Simulation summary

Compound, System, Functional, Remark, Activation barrier relative to the start of the reaction pathway [eV], "ΔE‡_overall, largest rise from any state to a subsequent one, desorption step included [eV]"
amorphous Ta2O5 with 4.7 OH/nm², "reaction O-H* + O-Zr(C5H5)(NMe2)2* → (O)2Zr(C5H5)(NMe2)* + HNMe2 (later ligand exchange; following O-H* + ZrCp(NMe2)3 → O-Zr(C5H5)(NMe2)2* + HNMe2; the grafted Zr is bonded to one O of the surface; one surface proton has also moved), cell cross-section 1.27 nm² parallel to the surface", r²SCAN+rVV10, this method missed its lab check on barriers; a higher saddle may lie on the way; one patch of a glass that a learned potential made; the forward barrier counts from a state in which a bond has already changed; the saddle covers only a later part of the step; the saddle may be that of another motion; the starting surface has a lower form, 0.15, 0.93